Within r2SCAN, Y8AsP3S4 (R-3m) is found to have a resistivity–mean free path product along the worst axis of 19.0 ×10⁻¹⁶ Ω m².
intermetallic FeRh5Cu2 (I4/mmm) was studied in r2SCAN, where its resistivity–mean free path product along the worst axis equals 12.5 ×10⁻¹⁶ Ω m².
Within r²SCAN+rVV10, VOTe (Pmmn) is found to have a resistivity–mean free path product along the worst axis of 106 ×10⁻¹⁶ Ω m² and a degree of spin polarization of the current of -23 %.
NaGa4 (I4/mmm) was studied in r2SCAN, where its resistivity–mean free path product along the worst axis equals 61.3 ×10⁻¹⁶ Ω m².
Hf3AuC2 (P63/mmc) was studied in r2SCAN, where its resistivity–mean free path product along the worst axis equals 16.6 ×10⁻¹⁶ Ω m².
CaNi2Ge (calcium nickel germanide) (Pmmn) was studied in r2SCAN, where its resistivity–mean free path product along the worst axis equals 100 ×10⁻¹⁶ Ω m².
Within r2SCAN, Sr2Rh5B2 (strontium rhodium boride) (R-3m) is found to have a resistivity–mean free path product along the worst axis of 18.6 ×10⁻¹⁶ Ω m².
Within r2SCAN, HfZr2Fe2Pd2As4 (Pm) is found to have a resistivity–mean free path product along the worst axis of 171 ×10⁻¹⁶ Ω m² and a degree of spin polarization of the current of -26 %.
intermetallic Ba2Pt3ZnSn4 (P-4m2) was studied in r2SCAN, where its resistivity–mean free path product along the worst axis equals 30.2 ×10⁻¹⁶ Ω m².
Within r2SCAN, intermetallic TaW4Mo3 (Pmmm) is found to have a resistivity–mean free path product along the worst axis of 10.0 ×10⁻¹⁶ Ω m².
intermetallic CaRu2Ga3 (Cmcm) was studied in r2SCAN, where its resistivity–mean free path product along the worst axis equals 30.9 ×10⁻¹⁶ Ω m².
Within r2SCAN, La3MnAl3Ge2 (lanthanum manganese aluminum germanide) (P-62m) is found to have a resistivity–mean free path product along the worst axis of 44.8 ×10⁻¹⁶ Ω m².
Within r2SCAN, intermetallic Sc2CoNi3 (R-3m) is found to have a resistivity–mean free path product along the worst axis of 15.9 ×10⁻¹⁶ Ω m² and a degree of spin polarization of the current of 29 %.
Within r2SCAN, intermetallic Ag5Zn2Al5 (C2/m) is found to have a resistivity–mean free path product along the worst axis of 17.6 ×10⁻¹⁶ Ω m².
Within r2SCAN, Nb8Co2RhSb4 (niobium cobalt rhodium antimonide) (I-42m) is found to have a resistivity–mean free path product along the worst axis of 32.6 ×10⁻¹⁶ Ω m².
intermetallic Sc2Cu3Ag (P4mm) was studied in r2SCAN, where its resistivity–mean free path product along the worst axis equals 21.8 ×10⁻¹⁶ Ω m².
Within r2SCAN, intermetallic TaCrCo (Imma) is found to have a resistivity–mean free path product along the worst axis of 12.7 ×10⁻¹⁶ Ω m².
Within r2SCAN, Hf4Ni3Pt (Pmm2) is found to have a resistivity–mean free path product along the worst axis of 19.2 ×10⁻¹⁶ Ω m².
Within r2SCAN, La2Rh3AgSb4 (lanthanum rhodium silver antimonide) (P-4m2) is found to have a resistivity–mean free path product along the worst axis of 69.2 ×10⁻¹⁶ Ω m².
Within r2SCAN, Ca2YMg5 (I4/mmm) is found to have a resistivity–mean free path product along the worst axis of 16.4 ×10⁻¹⁶ Ω m².
intermetallic Ag2Zn (P-62m) was studied in r2SCAN, where its resistivity–mean free path product along the worst axis equals 11.3 ×10⁻¹⁶ Ω m².
intermetallic Y3MgIr2 (P4/mmm) was studied in r2SCAN, where its resistivity–mean free path product along the worst axis equals 24.2 ×10⁻¹⁶ Ω m².
Sr2PtRuO6 (strontium platinum ruthenium oxide) (C2/m) was studied in r2SCAN, where its resistivity–mean free path product along the worst axis equals 129 ×10⁻¹⁶ Ω m².
Within r2SCAN, Y8MgC4 (yttrium magnesium carbide) (C2/m) is found to have a resistivity–mean free path product along the worst axis of 106 ×10⁻¹⁶ Ω m² and a degree of spin polarization of the current of 5 %.